Computed values

NbWMo2S8 (space group Pm), sheet, 2 layers | PBE+D3(BJ) | mean nearest-neighbour distance 2.405 Å | out-of-plane distance between the outermost atoms 9.077 Å | mean interlayer distance 5.905 Å
Ga3Ge2(10-11) surface (space group R-3m, no. 166), film thickness 10.5 Å | rev-vdW-DF2 | density of states N(E) averaged over approximately E_F ± 0.2 eV 0.403 states/eV per atom
Y2BiO2(101) surface (space group I4/mmm, no. 139), film thickness 11.1 Å | DFT (PBE) | work function φ 2.30 eV
CsKSnCl6 (space group F-43m, no. 216) | PET-MAD-S 1.6 (machine-learned potential) | VRH shear modulus G 6.95 GPa | Young's modulus E in the Hill approximation 17.64 GPa | highest zone-center phonon frequency of the computed cell 299.1 cm⁻¹ | Poisson's ratio (Hill) 0.269 | polycrystalline P-wave velocity 2.661 km/s | v_t (polycrystal) 1.496 km/s
MgZn4O5(100) surface (space group I-4, no. 82), film thickness 10.8 Å | DFT (PBE) | calculated band-gap energy 1.25 eV; vs experiment: Zn0.8Mg0.2O (alloy, wurtzite, P63mc): optical gap = 3.75 eV (film, 300 K, nominal composition, Mg fraction 0.1725 by EDX, Tauc plot of absorption)
Ta5NbC3 (space group Cm, no. 8) | DFT (LDA) | density of states N(E) averaged over approximately E_F ± 0.4 eV 0.327 states/eV per atom
Au3AgIn (space group P3m1, no. 156) | DFT (PBE) | volume 21.0 Å³/atom
Hf2ZrSi3N8 (space group P1, no. 1) | PET-OMat-S (machine-learned potential) | K_0 157 GPa